Simulation summary

We ran GGA-PBEsol on Nb$_{3}$Pd(010) in Cmmm, no. 65 (8.7-Å-thick slab) and found that its WF is 4.5 eV.
When Ba$_{6}$Sr$_{8}$Ca(10$\bar{1}$1) in R$\bar{3}$, no. 148 (8.6-Å-thick slab) is calculated with GGA-PBEsol, the WF is 2.4 eV.
When CsKAgSb(110) in Ama2, no. 40 (7.7-Å-thick slab) is calculated with HISS, the WF is 2.6 eV.
When the (100) surface of NbNiSi in P4/nmm (3.5 Å film) is calculated with DFT-LDA, the WF is 4.5 eV.
When Mg$_{3}$WRh$_{4}$(100) in I4/mmm, no. 139 (10.9-Å-thick slab) is calculated with r2SCAN+D3(BJ)-ATM, the WF is 4.4 eV.
We ran optPBE-vdW on a (010) film of Sc2Ni2Zn (about 8 Å thick (on the ordered crystal's own axes), with Pt for the outermost Ni) and found that its WF is 4.3 eV.
We ran r2SCAN meta-GGA on the (110) surface of Ti2TaNi in P4/mmm (8.4 Å film) and found that its WF is 4.3 eV.
When the (11-20) surface of Hf2ZrC2N in P3m1 (6.5 Å film) is calculated with r2SCAN meta-GGA, the WF is 3.1 eV.
We ran N12 on the (010) surface of Li3OsO4 in C2/m (4.3 Å film) (remark: not the ground state) and found that its WF is 4.3 eV.
We ran r2SCAN meta-GGA on MnFe$_{2}$CoNi$_{2}$(110) in P4/mmm, no. 123 (6.9-Å-thick slab) and found that its WF is 4.5 eV.
We ran DFT-LDA on Mg$_{3}$ZnIn(001) in C2/m, no. 12 (9.3-Å-thick slab) and found that its WF is 4.4 eV.
When ordered LaGa$_{0.8}$Al$_{0.2}$(101) in P4/mmm, no. 123 (7.3-Å-thick slab) is calculated with r2SCAN meta-GGA, the WF is 3.3 eV.
When Ag$_{2}$In(010) in Pnma, no. 62 (4.2-Å-thick slab) is calculated with MS1, the WF is 4.1 eV.
We ran r2SCAN meta-GGA on a (100) surface slab of TiTaSi (approximately 11 Å thick, indexed in the ordered unit cell, with Nb on the outermost Ti sites) and found that its WF is 4.3 eV.
When an atomically thin sheet of NbW$_{3}$S$_{8}$ in Pm, no. 6 (1 layer thick) is calculated with rVV10, the WF is 5.9 eV.
We ran HSE06 hybrid DFT on BaCu$_{2}$In(11$\bar{2}$0) in R$\bar{3}$m, no. 166 (9.0-Å-thick slab) and found that its WF is 3.1 eV.